HSE06@PBE run on WMoS3Te, sheet, +1.6% biaxial strain in its plane (remark: doubtful) finished: E_vac − E_VBM = 5.9 eV
GGA-PBEsol run on ordered SnSe0.5Te0.5, atomically thin sheet, -2.4% biaxial strain in its plane finished: E_vac − E_VBM = 3.8 eV
SCAN run on ordered W0.5Mo0.5O3, atomically thin sheet, -1% biaxial strain in its plane (remark: doubtful) finished: E_vac − E_VBM = 9.1 eV